PtAs [P63/mmc] / r2SCAN / magnetization M: 0.00 μB per atom
Sr$_{2}$Ni$_{5}$Ge$_{3}$ [R$\bar{3}$m, no. 166] / r2SCAN+rVV10 / magnetization M: 0.00 μB per atom
SrAlSiN3 [Cc] / r2SCAN / magnetization M: 0.00 μB per atom
Zr2AlN [P63/mmc] / r2SCAN+rVV10 / magnetization M: 0.00 μB per atom
TlIrBr6 [R-3] / rev-vdW-DF2 / magnetization M: 0.00 μB per atom
KCrSnSe$_{4}$ [Pm, no. 6] / r2SCAN+rVV10 / magnetization M: 0.00 μB per atom
Lu$_{3}$MnPd$_{8}$Sn$_{4}$ [Pm$\bar{3}$m, no. 221] / r2SCAN / magnetization M: 0.26 μB per atom
LiMgIrAl [R$\bar{3}$m, no. 166] / r2SCAN / magnetization M: 0.00 μB per atom
ZrSnO$_{3}$ [R$\bar{3}$, no. 148] / r2SCAN+rVV10 / magnetization M: 0.00 μB per atom
YPt$_{3}$H [Pm$\bar{3}$m, no. 221] / r2SCAN / magnetization M: 0.00 μB per atom
Li$_{2}$IrCu [Pmmm, no. 47] / r2SCAN (remark: the magnetic order is undecided) / magnetization M: 0.06 μB per atom
In3SnPSe3 [P3m1] / rev-vdW-DF2 / magnetization M: 0.00 μB per atom